compound & system & method & Rh-O distance in the transition state (breaking bond) [Å] & magnitude of the transition state's imaginary frequency (rigid slab) [cm-1] & net Bader charge on the adsorbate in the transition state [e] & zero-point correction to the forward barrier [eV] \\
\hline
breakup of the adsorbed Rh(hfac)(CO) complex into surface-bound Rh(CO) and hfac fragments on the rhodium (111) surface & hfac: hexafluoroacetylacetonate & rev-vdW-DF2 & 2.77 & 63 & -1.11 & -0.03 \\